formula	space group	system	theory	remark	result
(110) NbW₂CrP₂ surface	P4mm	d_slab = 6.8 Å	DFT-PBEsol	doubtful	D(E) averaged from about 0.2 eV below to about 0.2 eV above E_F 0.610 states/eV per atom
(101̄0) In surface	P6₃/mmc	d_slab = 5.8 Å	DFT-PBE	-	D(E) averaged from about 0.2 eV below to about 0.2 eV above E_F 0.515 states/eV per atom
CeMn2Ge2	I4/mmm	-	DFT-PBEsol	doubtful	D(E) averaged from about 0.2 eV below to about 0.2 eV above E_F 0.977 states/eV per atom; electron spin polarization in an energy window around E_F 3.76 %
(001) Fe₄Co surface	I4/mmm	d_slab = 21.4 Å	LDA (VWN)	-	D(E) averaged from about 0.2 eV below to about 0.2 eV above E_F 0.953 states/eV per atom; electron spin polarization in an energy window around E_F -28.30 %; maximum site-projected spin moment 2.872 μB
TaW₂	Fmmm	-	DFT-PBE	-	D(E) averaged from about 0.2 eV below to about 0.2 eV above E_F 0.444 states/eV per atom; ⟨v_F⟩ 7.829 10⁵ m/s
bcc W	-	-	DFT-PBE	-	D(E) averaged from about 0.2 eV below to about 0.2 eV above E_F 0.445 states/eV per atom; ⟨v_F⟩ 8.237 10⁵ m/s
(112̄0) HfNb₂VC₄ surface	R3m	d_slab = 6.3 Å	DFT-r2SCAN	-	D(E) averaged from about 0.2 eV below to about 0.2 eV above E_F 0.421 states/eV per atom
Zr3Al	Pm-3m	(111) surface, 7.6 Å film	DFT (LDA)	-	D(E) averaged from about 0.2 eV below to about 0.2 eV above E_F 1.814 states/eV per atom
(010) Zr₄CN₃ surface	C2/m	d_slab = 4.9 Å	DFT-r2SCAN	-	D(E) averaged from about 0.2 eV below to about 0.2 eV above E_F 0.429 states/eV per atom
MgFe₂O₃	-	(001) surface slab, slab thickness of about 13 Å	WC	-	D(E) averaged from about 0.2 eV below to about 0.2 eV above E_F 0.531 states/eV per atom; electron spin polarization in an energy window around E_F -85.85 %; maximum site-projected spin moment 3.492 μB
(111) L12 Ni₃Fe surface	-	d_slab = 4.1 Å	DFT-PBE	-	D(E) averaged from about 0.2 eV below to about 0.2 eV above E_F 1.196 states/eV per atom; electron spin polarization in an energy window around E_F -67.77 %; maximum site-projected spin moment 2.906 μB
(111) fcc Co surface	-	d_slab = 8.1 Å	DFT-PBE	-	D(E) averaged from about 0.2 eV below to about 0.2 eV above E_F 0.804 states/eV per atom; electron spin polarization in an energy window around E_F -63.69 %; maximum site-projected spin moment 1.714 μB
(112̄0) CSi₃ surface	R3m	d_slab = 5.1 Å	DFT-r2SCAN	-	D(E) averaged from about 0.2 eV below to about 0.2 eV above E_F 0.371 states/eV per atom
LaO	Fm-3m	(110) surface, 10.8 Å film	DFT (LDA)	-	D(E) averaged from about 0.2 eV below to about 0.2 eV above E_F 0.593 states/eV per atom
FeB4	Pnnm	(010) surface, 5.3 Å film	DFT (LDA)	-	D(E) averaged from about 0.2 eV below to about 0.2 eV above E_F 0.490 states/eV per atom
(110) La₂Co₃ surface	Cmce	d_slab = 6.4 Å	DFT-PBEsol	-	D(E) averaged from about 0.2 eV below to about 0.2 eV above E_F 1.100 states/eV per atom; electron spin polarization in an energy window around E_F -33.05 %; maximum site-projected spin moment 1.272 μB
(001) PdSbTe surface	P2₁3	d_slab = 10.0 Å	DFT-PBE	-	D(E) averaged from about 0.2 eV below to about 0.2 eV above E_F 0.426 states/eV per atom
orthorhombic PtSi	Pnma	(010) surface, 3.6 Å film	RPBE	doubtful	D(E) averaged from about 0.2 eV below to about 0.2 eV above E_F 0.600 states/eV per atom
CdAl5	P2/m	(001) surface, 21.6 Å film	WC	-	D(E) averaged from about 0.2 eV below to about 0.2 eV above E_F 0.441 states/eV per atom
(100) Ca₂Pd₂Ge surface	Fdd2	d_slab = 4.9 Å	DFT-PBEsol	-	D(E) averaged from about 0.2 eV below to about 0.2 eV above E_F 0.848 states/eV per atom
(112̄0) Co₂Ni₃Cu₂ surface	R3m	d_slab = 3.7 Å	DFT-PBE	-	D(E) averaged from about 0.2 eV below to about 0.2 eV above E_F 1.307 states/eV per atom; electron spin polarization in an energy window around E_F -74.90 %; maximum site-projected spin moment 1.964 μB
(010) PdTeSe surface	C2/m	d_slab = 5.9 Å	RPBE	doubtful	D(E) averaged from about 0.2 eV below to about 0.2 eV above E_F 0.347 states/eV per atom
(100) α-ZrSi surface	Pnma	d_slab = 3.5 Å	DFT-PBEsol	-	D(E) averaged from about 0.2 eV below to about 0.2 eV above E_F 0.912 states/eV per atom
(001) FeSi-type PtAl surface	-	d_slab = 12.2 Å	WC	-	D(E) averaged from about 0.2 eV below to about 0.2 eV above E_F 0.241 states/eV per atom
MnCoS2	R-3m	-	DFT-PBEsol	-	D(E) averaged from about 0.2 eV below to about 0.2 eV above E_F 0.627 states/eV per atom; ⟨v_F⟩ 3.784 10⁵ m/s; electron spin polarization in an energy window around E_F -6.96 %; maximum site-projected spin moment 4.006 μB
α-Ta2C	P-3m1	(11-20) surface, 4.6 Å film	DFT-PBE	-	D(E) averaged from about 0.2 eV below to about 0.2 eV above E_F 0.754 states/eV per atom
(112̄0) AuCuSn₂ surface	P312	d_slab = 7.3 Å	DFT (LDA)	-	D(E) averaged from about 0.2 eV below to about 0.2 eV above E_F 0.529 states/eV per atom
rock-salt InAs	Fm-3m	(001) surface, 16.9 Å film	rSCAN	-	D(E) averaged from about 0.2 eV below to about 0.2 eV above E_F 0.567 states/eV per atom
MoReS₃Se	Pm	-	rev-vdW-DF2	-	D(E) averaged from about 0.2 eV below to about 0.2 eV above E_F 0.520 states/eV per atom
(100) CaMnSi surface	P4/nmm	d_slab = 5.8 Å	DFT-PBE	-	D(E) averaged from about 0.2 eV below to about 0.2 eV above E_F 0.634 states/eV per atom; electron spin polarization in an energy window around E_F -1.55 %; maximum site-projected spin moment 2.791 μB
(112̄0) NiTeSe surface	P3m1	d_slab = 7.5 Å	DFT-PBEsol	-	D(E) averaged from about 0.2 eV below to about 0.2 eV above E_F 0.644 states/eV per atom
(001) epsilon-Ti₂N surface	-	d_slab = 6.0 Å	DFT-r2SCAN	-	D(E) averaged from about 0.2 eV below to about 0.2 eV above E_F 0.937 states/eV per atom